Within r2SCAN+rVV10, EtSH adsorbed on hydroxylated monoclinic ZrO2(-111), with 2.3 terminal OH, 2.3 bridging OH and 2.3 H2O per nm² (adsorbed as the whole molecule, 0.75 per square nanometre) is found to have a shortest interfacial S-Zr bond, adsorbate S to substrate Zr of 2.89 Å.